First-principles data

r2SCAN gives LaCmAu2 (space group Fm-3m) a volume of 26 Å³ per atom.
r2SCAN gives Cu3O3Si (space group P1) a volume of 13 Å³ per atom.
r²SCAN+rVV10 predicts that Ga2S5Si (space group P2) has a volume of 21 Å³ per atom.
r²SCAN+rVV10 predicts that GaSbSn3 (space group C2/m) has a volume of 32 Å³ per atom.